PbGe2O6 (P-31m, No. 162) was studied in HSE06, where its density of states effective mass for electrons mde with the HSE06 hybrid functional equals 0.18 m0, its Nv*K* (electrons, HSE06) equals 1, its smallest principal electron effective mass (HSE06) equals 0.17 m0, its HSE06 conduction-band effective mass in the heavy-mass direction equals 0.19 m0, its assured Fermi surface complexity factor for electrons from HSE06 equals 1 and its assured m*_DOS,e (HSE06) equals 0.18 m0.